DFT results

## orthorhombic GaTa3Si [Cmmm, no. 65]
r2SCAN results
400–700 nm absorption cross section per volume of a sphere in water in the small-particle limit: 13 μm²/μm³
700–1350 nm absorption cross section per volume of a sphere in water in the small-particle limit: 4.9 μm²/μm³

## CuTiSn2S5 [Cmc21]
r2SCAN+rVV10 results
remark: metallic, and in good metals electrons carry most of the heat
B/G ratio: 1.63
longitudinal acoustic velocity: 3.64 km/s
S-wave velocity VS: 2.12 km/s
mean acoustic wave velocity: 2.35 km/s
TD: 257 K
minimum phonon thermal conductivity: 0.59 W/m·K

## Yb3Ag2Al7 [R-3m]
r2SCAN results
average volume per atom: 19.4 A^3/atom

## tetragonal AlTaIr2 [I4/mmm, no. 139]
r2SCAN results
second-order elastic constant C11: 369 GPa
second-order elastic constant C12: 252 GPa
second-order elastic constant C13: 194 GPa
second-order elastic constant C33: 457 GPa
second-order elastic constant C44: 99.3 GPa
second-order elastic constant C66: 211 GPa

## CoNb2(P2O7)3 [P21/c]
r2SCAN+U results
Co local moment: 2.65 Bohr magnetons

## HfTeSe4 [C2/m]
r2SCAN + spin-orbit coupling results
energy separation of the spin-split valence bands: 0.00 meV
α (VB spin splitting): 0.00 eV Å
conduction-band spin splitting Δc: 0.00 meV
k-linear conduction-band spin-splitting coefficient: 0.00 eV Å

## orthorhombic VNbMnO6 [Pca21, no. 29]
r2SCAN+U results
average QTAIM atomic volume of Mn: 9.4 Å^3
average QTAIM atomic volume of Nb: 9.2 Å^3
average QTAIM atomic volume of V: 6.6 Å^3
average QTAIM atomic volume of O: 12.4 Å^3

## triclinic C18H28N4O8 [P-1, no. 2]
r2SCAN+rVV10 results
VB1–VB2 splitting: 0.00 eV

## CsCl-type CdSm
r2SCAN results
average QTAIM atomic volume of Sm: 22.8 Å^3
average QTAIM atomic volume of Cd: 31.7 Å^3

## hexagonal In3PdCa3Si2 [P-62m, no. 189]
r2SCAN results
formation energy: -0.62 eV per atom

## tetragonal Cu2CaSiS4 [I-42m, no. 121]
r2SCAN results
average QTAIM atomic volume of Ca: 14.5 Å^3
average QTAIM atomic volume of Cu: 14.6 Å^3
average QTAIM atomic volume of Si: 5.7 Å^3
average QTAIM atomic volume of S: 26.8 Å^3

## CaNiGa3Ge [I4mm]
r2SCAN results
unscreened free-carrier plasma energy ħω_p: 4.37 eV
minimum unscreened plasma energy over polarizations: 3.15 eV
lowest plasmon excitation energy: 14.57 eV
quasi-static Q_LSPR (−ε1/ε2) at 633 nm: 0.02
absorptance averaged over the solar spectrum in the opaque limit: 36 %
luminous transmittance of a 10 nm thick film: 15 %

## orthorhombic CuTl2Cl3F [Immm, no. 71]
r2SCAN+U results
magnetic moment: 0.00 μB/atom

## monoclinic Np2ScBa3O9 [Cm, no. 8]
r2SCAN+U results
number of electrons in occupied 5p states per Ba atom: 5.9
VBM-referenced center of mass of the occupied Ba 5p partial DOS: -12.62 eV
number of electrons in occupied 3d states per Sc atom: 1.2
VBM-referenced center of mass of the occupied Sc 3d partial DOS: -3.58 eV
number of electrons in occupied 6d states per Np atom: 1.6
VBM-referenced center of mass of the occupied Np 6d partial DOS: -4.19 eV

## triclinic RaP2F12 [P1, no. 1]
r2SCAN+rVV10 results
CBM effective mass: 0.64 m_0

## orthorhombic Y4AsTe3 [Cmmm, no. 65]
r2SCAN+rVV10 results
real part of the dielectric function at 633 nm: 1.3
imaginary relative permittivity (2nk) at 633 nm: 3.9

## monoclinic GaZn2La2 [C2/m, no. 12]
r2SCAN results
DOS at the Fermi level: 0.56 per eV per atom

## monoclinic MnAs2O7 [P21, no. 4]
HSE06 results
calculated bandgap: 3.23 eV

## K2CoSi3O8 [P1]
r2SCAN+U results
dNN(Si–O): 1.58 Å
dNN(Co–O): 1.96 Å
dNN(K–O): 2.61 Å

## Co2InSnO6 [R3]
r2SCAN+U results
CBM effective mass: 0.35 m_0

## rhombohedral Ir3NiCa2 [R-3m, no. 166]
r2SCAN results
calcium 3d density of states at the Fermi energy per eV per calcium atom: 0.086
nickel 3d density of states at the Fermi energy per eV per nickel atom: 0.46
iridium 5d density of states at the Fermi energy per eV per iridium atom: 0.83

## triclinic RuCoYb2O6 [P-1, no. 2]
r2SCAN+U results
ytterbium 5d density of states at the Fermi energy per eV per ytterbium atom: 0.062
ytterbium 4f density of states at the Fermi energy per eV per ytterbium atom: 3.35
cobalt 3d density of states at the Fermi energy per eV per cobalt atom: 0.045
ruthenium 4d density of states at the Fermi energy per eV per ruthenium atom: 1.52
oxygen 2p density of states at the Fermi energy per eV per oxygen atom: 0.12

## monoclinic C4H7CuNO5 [P21/c, no. 14]
r2SCAN+rVV10 results
shear modulus: 11.0 GPa
elastic modulus: 28.7 GPa
transverse contraction ratio: 0.30
density ρ: 2.18 g cm⁻³
bulk modulus (K): 24.0 GPa
elastic anisotropy (universal index): 2.0

## cubic ordered SrTa0.5Nb0.5O3 [Fm-3m, no. 225]
r2SCAN results
dNN(Ta–O): 2.00 Å
dNN(Nb–O): 2.03 Å
dNN(Sr–O): 2.85 Å

## orthorhombic WGe2 (tungsten digermanide) [Pnma, no. 62]
r2SCAN results
average interband dielectric loss factor ε″ over the 800–2500 nm band: 8.4

## monoclinic W2Ti4C3P3 [C2/c, no. 15]
r2SCAN results
unscreened free-carrier plasma energy ħω_p: 3.00 eV
minimum unscreened plasma energy over polarizations: 2.72 eV
lowest plasmon excitation energy: 22.13 eV
absorptance averaged over the solar spectrum in the opaque limit: 46 %
luminous transmittance of a 10 nm thick film: 23 %
bandwidth of hyperbolic dispersion: 0.00 eV

## Ba2NpO2N2 [I4/mmm]
r2SCAN results
distance to the convex hull: 0.0 meV per atom
E_coh per atom: 5.63 eV per atom
density ρ: 7.64 g cm⁻³
E_form (SOC): -2.279 eV per atom

## trigonal TlCsAsH [P3m1, no. 156]
r2SCAN + spin-orbit coupling results
electronic band gap at the r2SCAN+SOC level: 1.00 eV

## rhombohedral SnMnK2Br6 [R-3, no. 148]
r2SCAN+U+rVV10 results
splitting between the top valence band and the next same-spin band: 0.24 eV

## tetragonal Fe2Cu2La2Ba2O11 [P4mm, no. 99]
r2SCAN+U results
magnitude of e²qQ/h at the La site: 12.7 MHz
maximum lanthanum nuclear quadrupole resonance (NQR) frequency: 2.73 MHz

## NaAlTe2 [I4/mcm]
r2SCAN+rVV10 results
number of electrons in occupied 3p states per Al atom: 1.8
number of electrons in occupied 5s states per Te atom: 1.7
VBM-referenced center of mass of the occupied Te 5s partial DOS: -10.52 eV
number of electrons in occupied 5p states per Te atom: 4.6
VBM-referenced center of mass of the occupied Te 5p partial DOS: -1.99 eV

## BiGaCr2S6 [P21/m]
r2SCAN results
calculated direct gap Eg^dir: 1.60 eV
calculated band gap including spin-orbit coupling: 1.22 eV